Simulation summary

With r2SCAN, we obtain for awaruite (FeNi3) a DOS near E_F (about ±0.4 eV) of 0.600 states/eV per atom, a spin polarisation of the electronic states near the Fermi level of -56.46 % and a maximum atom-resolved spin moment of 3.167 μB. In the lab, FeNi3 (Pm-3m) shows an ordered moment of 2.97 μB (Cu3Au type, for Fe, ordered, neutron diffraction).